Calculated properties

Within DFT-PBEsol, a (10-10)-oriented NiCoAs surface (P-62m, #189) (15.6 Å slab) is found to have a work function of 4.9 eV.

Within DFT-HSE06, a (010)-oriented Cu7Pt5 surface (C2/m, #12) (12.1 Å slab) is found to have a work function of 4.8 eV.